LiSbO3 [Pnna] was studied in HSE, where its computed bandgap equals 4.3 eV. AlCa2P3Pt7 [I-4m2] was studied in r²SCAN, where its phonon-limited electrical resistivity at room temperature in the lowest-resistivity direction equals 61.29 uOhm cm. perovskite BaS3Zr [Pnma] was studied in r2SCAN+rVV10, where its cell volume per atom equals 25 Å3/atom. F3GeRb [Amm2] was studied in r²SCAN, where its E_form equals -2.6 eV atom⁻¹. AsCs8F21Hf4 [C2/m] was studied in r²SCAN, where its E_form equals -3.5 eV atom⁻¹. N2TiV [P63/mmc] was studied in r²SCAN, where its highest magnetic moment on any atom equals 0.84 Bohr magnetons, its volume magnetization μ0M equals 0.00 T, its magnitude of the spin polarization at the Fermi level equals 0.0 % and its FM stabilisation energy against the most favourable competing order equals -31.5 meV per magnetic atom. Within r²SCAN, LaOOsP [P4/nmm] is found to have a cell volume per atom of 18 Å3/atom. Within HSE, BeF4O4P2 [C2/c] is found to have a computed bandgap of 8.3 eV. Within HSE06+D3, S3Sr [P-421m] is found to have an E_form of -1.3 eV atom⁻¹. Within PBEsol, from the optical spectrum, HgTlBi [P3m1] (wavelength: 800, thickness: 10) is found to have a free-carrier plasma frequency ωp of 7.10 eV. Within r2SCAN+rVV10, Cl6PdSr [R-3m] is found to have a maximum eigenvalue of the hole effective-mass tensor of 3.61 m₀, a separation ΔE between the top valence band and the next lower band at the hole band edge of 0.55 eV, a closest approach in energy of the next band to the lowest conduction band in the vicinity of the CBM of 0.00 eV, a minimum VB1–VB2 splitting over states near the VBM of 0.39 eV, a maximum electron or hole effective mass over all directions of 3.61 m₀ and a max(m*_DOS,e, m*_DOS,h) of 2.84 m₀. Within r²SCAN, BaBiPd [P-6m2] is found to have a phonon-limited electrical resistivity at room temperature in the lowest-resistivity direction of 31.47 uOhm cm.